DFT results

At the r²SCAN level, Cs₃Au₄ in Immm shows a ΔH_f of -0.33 eV/atom.
According to r²SCAN, Y3RuO7 in C2221 has a ΔH_f of -3.06 eV/atom.
At the r²SCAN level, TlGaSi₂O₆ in I4₁/a shows a ΔH_f of -2.49 eV/atom.
At the r2SCAN+rVV10 level, Y₄Sb₃Te in Pmmm shows a ΔH_f of -1.49 eV/atom.
According to HSE, scandium tungstate (Sc₂W₃O₁₂) in Pbcn has a ΔH_f of -2.67 eV/atom. Measurements on Sc2W3O12 (Pbcn) find a formation enthalpy of -4657 kJ/mol.
According to r²SCAN, Tm₂Sc₃S₆ in C2/m has a ΔH_f of -2.27 eV/atom.
At the r²SCAN level, ThCr2Si2-type KNi2Se2 in I4/mmm shows a ΔH_f of -0.63 eV/atom.
At the r²SCAN level, L12 AgAu3 in Pm-3m shows a ΔH_f of -0.06 eV/atom.